Computed values

A surface N atom (bonded to 5 Ti, and to Si of the adsorbate; 0.4 Å above the adsorbate-free surface's top heavy atom) beside intact adsorbed SiBr4 on bare (100) face of TiN (surface coverage 0.86 nm⁻²) was studied in RPBE ΔSCF on r²SCAN+rVV10 geometries (remark: its lab check passed, but had no case like this; partly dissociated, with a bond stretched by over 18%; at best metastable, as a reacted form is lower), where its E_B(N 1s) (E_F = 0, calibrated to one experimental line) equals 397.34 eV and its N 1s core-level shift with respect to the substrate line equals 0.12 eV.

The reaction SbH* → Sb* + H* (decomposition of an adsorbed fragment; the group's H moves to a surface Si atom that is two bonds from its site) bridging the two atoms of one dimer (Si and Si) on otherwise uncovered Si0.5Ge0.5(001)-2×1, commensurate with the silicon lattice at −2.0% strain (periodic surface cell, 2.36 nm²) was studied in RPBE//r²SCAN+rVV10 (remark: r2SCAN+rVV10 missed its lab check on barriers; one random arrangement of the alloy), where its ΔE‡ equals 0.32 eV and its reverse barrier equals 0.51 eV.

B on Ga's site next to Zn on Ga's site in wurtzite GaN (P63mc) (charge 0, spin 1/2, about C1 symmetry, nucleus: N with 4 Ga at 1.94 to 1.96 Å, 2.98 Å from the atom with the most spin) was studied in HSE06, where its isotropic hyperfine parameter A_iso of ¹⁴N equals 4.82 MHz, its ¹⁴N dipolar HFCC A_dip (A∥ = A_iso + 2A_dip) equals 2.47 MHz, its ¹⁴N nuclear quadrupole coupling constant equals -0.12 MHz, its asymmetry parameter of the electric-field-gradient (EFG) tensor equals 0.33, its Voronoi spin population of the atom equals 0.043 electrons and its s contribution to the site's PAW-sphere spin magnetisation equals 0.002 electrons.

one Si atom on a free-standing trigonal prismatic (1H) WS2 monolayer with one top-plane S atom removed (from-above landing site) was studied in HSE06-D3(BJ) on r²SCAN+rVV10 geometries, where its net spin magnetisation equals 2 μ_B and its computed band gap at Γ for a periodic sheet of 80 atoms equals 0.67 eV.

Within r²SCAN+rVV10, a Ga dangling bond (backed by two As and one O) near the interface of Al2O3 on cation-terminated In0.5Ga0.5As(001) (0.5 Å into the In0.5Ga0.5As from interface 2, the lower cation-terminated (001) face of In0.5Ga0.5As against Al2O3, total charge 0, reaction: among the atoms of Ga-H + H′2, a step that breaks In-H and H-H and forms Ga-H, In-O and H-H) (remark: one path at one site in one model; a more direct path may be much lower; not checked against measurements) is found to have a reverse barrier of 0.71 eV.

Within r2SCAN, an O atom (bonded to 1 In and 3 Zn at 1.97 to 2.22 Å) in amorphous indium zinc oxide with an atomic In:Zn ratio of 1:3 (melt-quench model no. 5, without defects) (remark: such values missed their lab check; a learned potential made the glass) is found to have an electric quadrupole coupling constant C_Q of the O-17 nucleus of -2.09 MHz and an EFG tensor asymmetry of 0.53.

Within rev-vdW-DF2, an ordered monolayer of the carboxylic acid C12H22O2 (R-COOH → RCOO* + ½ H2, R = undec-10-enyl) on bare Rh(111) (5.36 molecules per nm², 1 per cell) (remark: not checked against measurements) is found to have a reaction energy per molecule relative to the uncoated surface and gas-phase molecules (negative = favorable) of -1.61 eV, a reaction energy per unit area relative to the uncoated surface and gas-phase molecules (negative = favorable) of -8.7 eV/nm² and a bare-substrate work function of 5.46 eV.

gaseous GeMeCl2 (name: dichloro(methyl)germanium) was studied in binary-encounter-Bethe (BEB) theory on G0W0 levels//ωB97X-D3(BJ) (remark: this method missed its lab check), where its maximum total EI cross section equals 13.6 Å².

A surface Ga atom (bonded to 2 O and 2 F, and to Cl of the adsorbate; 1.2 Å below the adsorbate-free surface's top heavy atom) beside reacted HfCl4 (split into Cl3Hf (on F and Ga) and Cl (on Ga)) on Ga2O3(010) (β phase) after fluorination, 2.9 terminal and 8.7 bridging F atoms per nm² (surface coverage 0.73 nm⁻²) was studied in r²SCAN on r²SCAN+rVV10 geometries (remark: the surface is metastable, as it has a lower form; other products may be lower), where its Q_Bader of Ga (ground state) equals 1.94 e and its Ga Bader charge (core-hole state, incl. hole charge) equals 2.30 e.

Within r²SCAN+rVV10, the etch step NF3(g) → 2 F (each on 1 Ti) + NF (on 1 O), with the surface's Ti-O and Ti-O parted (NF3 breaking its N-F bond) on bare anatase TiO2(001) (1.28 nm² cell) (remark: the surface is metastable, as it has a lower form) is found to have an interatomic F-N distance in the activated complex (bond cleaved by the reaction) of 1.63 Å and a lower bound on the imaginary frequency of the first-order saddle point of 240 cm^-1.

Within r2SCAN, cubic ZrN (zirconium(III) nitride) (Fm-3m, No. 225) (biaxial tension, ε_xx = ε_yy, σ_zz = 0, z ⊥ (110)) (remark: past the first instability in r2SCAN) is found to have a relative volume change at 10% biaxial strain of 14.8 %, a relative volume change at 12% biaxial strain of 18.1 %, a relative volume change at 14% biaxial strain of 21.6 %, a relative volume change at 16% biaxial strain of 25.0 %, a relative volume change at 18% biaxial strain of 28.6 % and a relative volume change at 20% biaxial strain of 32.2 %.

F_{O}-Li_{Be} in alpha-beryllium monoxide (charge 0, atom: O with 3 Be at 1.58 to 1.59 Å and 1 Li at 1.79 Å, 1.8 Å from the defect) was studied in r²SCAN ΔSCF (remark: such values missed their lab check), where its E_B(O 1s) − E_B(O 1s, perfect crystal) equals -0.86 eV, its O 1s BE shift due to initial-state effects, relative to the perfect lattice equals -0.97 eV and its screening contribution to the O 1s binding-energy shift with respect to the pristine crystal equals 0.11 eV.